a Si dangling bond (backed by two O and one Si) near the interface of SiO2 on Si(001) (model 2), 0.9 Å into the amorphous SiO2 from interface 1, total charge 0, reaction: Si-H + H2O → Si-OH + H2 | HISS + transition-state theory with a kT/h prefactor (remark: one path at one site in one model; the products have a lower arrangement; not checked against measurements) | zero-point-corrected log10 of the reverse reaction rate in s⁻¹ at 125 °C: -6.6 | zero-point-corrected log10 of the reverse reaction rate in s⁻¹ at 400 °C: 1.6
Si_2O≡Si dangling bond near the interface in Si(001)/SiO2/HfO2, 0.6 Å into the Si from interface 1, the upper (001) face of Si against SiO2, total charge 0, reaction: Si• + NH3 → Si-NH2 + H | HISS + transition-state theory with a kT/h prefactor (remark: one path at one site in one model; the bonds that change differ from those named; the released atom ends up bonded, not free; may include a change elsewhere in the stack; the products have a lower arrangement; not checked against measurements) | zero-point-corrected log10 of the reverse reaction rate in s⁻¹ at 125 °C: 0.6 | zero-point-corrected log10 of the reverse reaction rate in s⁻¹ at 400 °C: 5.9
a regular Hf-O bond near the interface of amorphous HfO2 on amorphous Al2O3, 1.3 Å into the amorphous HfO2 from interface 1, total charge 0, reaction: Hf-O + H2 → Hf-H + H-O | r2SCAN + transition-state theory with a kT/h prefactor (remark: one path at one site in one model; the bonds that change differ from those named; not checked against measurements) | zero-point-corrected log10 of the reverse reaction rate in s⁻¹ at 125 °C: 4.9 | zero-point-corrected log10 of the reverse reaction rate in s⁻¹ at 400 °C: 8.4
unsaturated Si bond on an Si atom bonded to one Ge, one O and one Si near the interface of HfO2/SiO2 on Si0.75Ge0.25(001) with the in-plane lattice constant of Si, 0.6 Å into the Si0.75Ge0.25 from interface 1, the upper (001) face of Si0.75Ge0.25 against SiO2, total charge +1, reaction: Si-H → bare Si + H in a nearby bond | HISS + transition-state theory with a kT/h prefactor (remark: one path at one site in one model; the same calculation in HSE06 missed its lab check) | zero-point-corrected log10 of the reverse reaction rate in s⁻¹ at 125 °C: 2.2 | zero-point-corrected log10 of the reverse reaction rate in s⁻¹ at 400 °C: 6.8
SiO2 on strained Si0.5Ge0.5(001), lattice-matched in-plane to Si, Si dangling bond (backed by two Si and one Ge, a model of the Pb1 centre) near the interface, 1.0 Å into the Si0.5Ge0.5 from interface 1, total charge +1, reaction: Si-H + H on an anion → bare Si + H2 | HSE06 + transition-state theory with a kT/h prefactor (remark: one path at one site in one model; the products have a lower arrangement; this method missed its lab check) | zero-point-corrected log10 of the reverse reaction rate in s⁻¹ at 125 °C: 10.2 | zero-point-corrected log10 of the reverse reaction rate in s⁻¹ at 400 °C: 11.6
As dangling bond with one As, one Ga and one In back-bond near the Al2O3/As-terminated In0.5Ga0.5As(001) interface, 1.3 Å into the In0.5Ga0.5As from interface 1, the upper As-terminated (001) face of In0.5Ga0.5As against Al2O3, total charge 0, reaction: As-H + HF → As-F + H2 | HSE06 + transition-state theory with a kT/h prefactor (remark: one path at one site in one model; an end point may not be fully relaxed; more than one step, with one saddle converged; not checked against measurements) | zero-point-corrected log10 of the reverse reaction rate in s⁻¹ at 125 °C: -2.1 | zero-point-corrected log10 of the reverse reaction rate in s⁻¹ at 400 °C: 4.3
Si dangling-bond defect of the N_2O≡Si type near the interface of Si4O5N2 on Si(001), 1.9 Å into the amorphous Si4O5N2 from interface 1, total charge 0, reaction: Si-H + NH3 → Si-NH2 + H2 | HSE06 + transition-state theory with a kT/h prefactor (remark: one path at one site in one model; a route with other bond changes is lower; an end point may not be fully relaxed; more than one step, with one saddle converged; not checked against measurements) | zero-point-corrected log10 of the reverse reaction rate in s⁻¹ at 125 °C: -19.7 | zero-point-corrected log10 of the reverse reaction rate in s⁻¹ at 400 °C: -6.1
intact Zn–O bond near the amorphous HfO2/amorphous InGaZn4O7 interface, 0.2 Å into the amorphous HfO2 from interface 1, total charge 0, reaction: Zn-O + H2 → Zn-H + H-O | HSE06 + transition-state theory with a kT/h prefactor (remark: one path at one site in one model; an end point may not be fully relaxed; not checked against measurements) | zero-point-corrected log10 of the reverse reaction rate in s⁻¹ at 125 °C: 0.7 | zero-point-corrected log10 of the reverse reaction rate in s⁻¹ at 400 °C: 5.9
a Si dangling bond (backed by three C) near the interface of SiO2 on the polar faces of 4H-SiC (model 3), 0.6 Å into the 4H-SiC from interface 1, the Si face, (0001), of 4H-SiC against SiO2, total charge 0, reaction: Si• + H2 → Si-H + H | r2SCAN + transition-state theory with a kT/h prefactor (remark: one path at one site in one model; the released atom ends up bonded, not free; the same calculation in HSE06 missed its lab check) | zero-point-corrected log10 of the reverse reaction rate in s⁻¹ at 125 °C: -12.3 | zero-point-corrected log10 of the reverse reaction rate in s⁻¹ at 400 °C: -1.8
Ga DB backed by three N atoms near the GaN(0001)/Al2SiO5 interface, 0.9 Å into the GaN from interface 1, the Ga face, (0001), of GaN against Al2SiO5, total charge +1, reaction: Ga-H + H on an anion → bare Ga + H2 | HISS + transition-state theory with a kT/h prefactor (remark: one path at one site in one model; not checked against measurements) | zero-point-corrected log10 of the reverse reaction rate in s⁻¹ at 125 °C: 10.4 | zero-point-corrected log10 of the reverse reaction rate in s⁻¹ at 400 °C: 11.6
Si dangling bond backed by two Si and one O near the SiO2/Si0.75Ge0.25(001) interface, with the Si0.75Ge0.25 strained to Si, 0.7 Å into the Si0.75Ge0.25 from interface 2, total charge 0, reaction: Si-H + H′2 → Si-H′ + HH′ | r2SCAN+rVV10 + transition-state theory with a kT/h prefactor (remark: one path at one site in one model; the products have a lower arrangement; the same calculation in HSE06 missed its lab check) | zero-point-corrected log10 of the reverse reaction rate in s⁻¹ at 125 °C: -3.2 | zero-point-corrected log10 of the reverse reaction rate in s⁻¹ at 400 °C: 3.6
O vacancy near the a-Al2O3/c-In2O3(001) (bixbyite) interface, 2.5 Å into the bixbyite In2O3 from interface 2, total charge +1, reaction: H in the O vacancy → the vacancy + H on a nearby anion | HSE06 + transition-state theory with a kT/h prefactor (remark: one path at one site in one model; the products have a lower arrangement; not checked against measurements) | zero-point-corrected log10 of the reverse reaction rate in s⁻¹ at 125 °C: 5.6 | zero-point-corrected log10 of the reverse reaction rate in s⁻¹ at 400 °C: 8.8